Calculated properties

MoBr surface species on a Mo5Si3(110) slab with silicon termination / optB88-vdW//rev-vdW-DF2 (remark: the same calculation in rev-vdW-DF2 missed its lab check) / E_f [reference phases: Mo(s), HBr(g), H2(g)]: -0.74 eV